compound  system  theory  remark  IS energy referenced to the separated reactants, neutral site and gas-phase H2S [eV]
normally bonded Si-Si pair close to the interface in SiO2-on-Si(001) model 3  1.6 Å into the Si from interface 1, total charge 0, reaction: Si-Si + H2S → Si-SH + H-Si  HISS  one path at one site in one model; an end point may not be fully relaxed; not checked against measurements  0.94